Calculated properties

monoclinic C12H16Cl4CuN2 in C2/c by r2SCAN+rVV10 => mean Bader charge (N) -1.35 e, mean Bader charge (H) 0.15 e, mean Bader charge (Cu) 0.95 e, mean Bader charge (C) 0.16 e, mean Bader charge (Cl) -0.65 e
triclinic C12H17NO2S4 in P-1 by r2SCAN+rVV10 => mean Bader charge (C) -0.09 e, mean Bader charge (H) 0.07 e, mean Bader charge (O) -1.39 e, mean Bader charge (N) -1.59 e, mean Bader charge (S) 1.06 e
rhombohedral Ca2NiTiO6 in R-3 by r2SCAN+U => mean Bader charge (Ca) 1.61 e, mean Bader charge (Ni) 1.60 e, mean Bader charge (Ti) 2.34 e, mean Bader charge (O) -1.19 e
monoclinic C8H12O4S in P21 by r2SCAN+rVV10 => mean Bader charge (C) 0.48 e, mean Bader charge (H) 0.06 e, mean Bader charge (O) -1.14 e, mean Bader charge (S) 0.02 e
Pt2B in Fm-3m by r2SCAN => mean Bader charge (Pt) -0.21 e, mean Bader charge (B) 0.41 e
tetragonal PtTl2 in I4/mcm by r2SCAN => mean Bader charge (Pt) -0.60 e, mean Bader charge (Tl) 0.30 e
tetragonal TaV2Fe3 in P4/mmm by r2SCAN => mean Bader charge (Ta) 0.70 e, mean Bader charge (V) 0.82 e, mean Bader charge (Fe) -0.78 e
CaLa2Pd in Pnma by r2SCAN => mean Bader charge (Ca) 1.20 e, mean Bader charge (La) 0.43 e, mean Bader charge (Pd) -2.07 e